* non-crystalline Ga2O3, Ga atom (bonded to 4 O; 3.73 Å from the defect) at interstitial H (charge -1; as a hydroxyl; nearest metals Ga at 2.4 Å, Ga at 2.4 Å, Ga at 2.9 Å, Ga at 3.3 Å and Ga at 3.4 Å): LAK on r2SCAN geometries (remark: such values missed their lab check; a learned potential made the glass; metals trap two of the electrons; includes a lasting rearrangement of the glass) quadrupole interaction constant C_Q of the ⁷¹Ga nucleus -8.2 MHz
* amorphous Ga-Zn-O with Ga:Zn = 5:1, Ga atom (bonded to 5 O; to 6 O without the defect; 3.77 Å from the defect) at interstitial H (charge +1; as a hydroxyl; nearest metals Ga at 2.3 Å, Ga at 2.3 Å, Ga at 2.5 Å, Ga at 3.3 Å and Ga at 3.3 Å): HSE06 on r2SCAN geometries (remark: such values missed their lab check; a learned potential made the glass) quadrupole interaction constant C_Q of the ⁷¹Ga nucleus -15.1 MHz
* amorphous In-Ga-O with In:Ga = 1:5, Ga atom (bonded to 5 O; 3.95 Å from the defect) (the lower in coupling of 2 such) at an O vacancy holding one H (charge -1; as H on metal; the missing O was bonded to 3 Ga; nearest metals Ga at 1.8 Å, Ga at 1.8 Å, Ga at 2.6 Å, Ga at 3.4 Å and Ga at 3.5 Å): r²SCAN (remark: such values missed their lab check; a learned potential made the glass; metals trap two of the electrons, and in HSE06 such forms are almost never as stable as charge +1; includes a lasting rearrangement of the glass) quadrupole interaction constant C_Q of the ⁷¹Ga nucleus -13.8 MHz, quadrupolar asymmetry parameter ηQ 0.40
* amorphous 1:4:1 indium-gallium-zinc oxide, Ga atom (bonded to 4 O at 1.81 to 1.89 Å) (the lower in coupling of 2 such), sample 8, generated by quenching, no defect introduced: r²SCAN (remark: such values missed their lab check; a learned potential made the glass) quadrupole interaction constant C_Q of the ⁷¹Ga nucleus -22.5 MHz, quadrupolar asymmetry parameter ηQ 0.24
* amorphous 2:3:1 indium-gallium-zinc oxide, Ga atom (bonded to 4 O at 1.81 to 1.89 Å), sample 3, generated by quenching, no defect introduced: r²SCAN (remark: such values missed their lab check; a learned potential made the glass) quadrupole interaction constant C_Q of the ⁷¹Ga nucleus -16.1 MHz, quadrupolar asymmetry parameter ηQ 0.36
* amorphous In-Ga oxide (In:Ga = 1:2), Ga atom (bonded to 4 O; 3.31 Å from the defect) at interstitial H (charge -1; as H on metal; nearest metals In at 1.8 Å, In at 1.9 Å, Ga at 2.6 Å, Ga at 3.0 Å and Ga at 3.1 Å): LAK on r2SCAN geometries (remark: such values missed their lab check; a learned potential made the glass; usually not the lowest form at this charge; includes a lasting rearrangement of the glass) quadrupole interaction constant C_Q of the ⁷¹Ga nucleus 15.6 MHz
* amorphous Ga-Zn-O with Ga:Zn = 2:1, Ga atom (bonded to 4 O; 3.28 Å from the defect) at an O vacancy holding two H (charge 0; as two H on metals; the missing O was bonded to 2 Ga and 1 Zn; nearest metals Ga at 1.7 Å, Ga at 1.9 Å, Zn at 2.0 Å, Zn at 3.0 Å and Ga at 3.1 Å): r²SCAN (remark: such values missed their lab check; a learned potential made the glass) quadrupole interaction constant C_Q of the ⁷¹Ga nucleus -16.5 MHz, quadrupolar asymmetry parameter ηQ 0.66
* non-crystalline InGaZnO4, Ga atom (bonded to 4 O; 3.77 Å from the defect) at an O vacancy (charge +2; the missing O was bonded to 1 In, 1 Ga and 2 Zn; nearest metals Zn at 1.9 Å, Ga at 2.0 Å, Zn at 2.4 Å, In at 2.5 Å and Ga at 3.2 Å): LAK on r2SCAN geometries (remark: such values missed their lab check; a learned potential made the glass) quadrupole interaction constant C_Q of the ⁷¹Ga nucleus -11.3 MHz
* amorphous In-Ga-Zn oxide (In:Ga:Zn = 3:2:1), Ga atom (bonded to 5 O; 3.70 Å from the defect) at an O vacancy (charge 0; the missing O was bonded to 3 In and 1 Ga; nearest metals In at 1.9 Å, In at 2.1 Å, In at 2.4 Å, Ga at 2.4 Å and Ga at 3.7 Å): HSE06 on r2SCAN geometries (remark: such values missed their lab check; a learned potential made the glass; it may ionize in a larger cell) quadrupole interaction constant C_Q of the ⁷¹Ga nucleus -23.3 MHz
* amorphous Ga-Zn-O with Ga:Zn = 1:1, Ga atom (bonded to 5 O; to 4 O without the defect; 3.71 Å from the defect) at interstitial H (charge -1; as a hydroxyl; nearest metals Zn at 2.4 Å, Ga at 2.5 Å, Ga at 2.6 Å, Zn at 2.7 Å and Ga at 3.0 Å): HSE06 on r2SCAN geometries (remark: such values missed their lab check; a learned potential made the glass; metals trap two of the electrons; includes a lasting rearrangement of the glass) quadrupole interaction constant C_Q of the ⁷¹Ga nucleus 13.2 MHz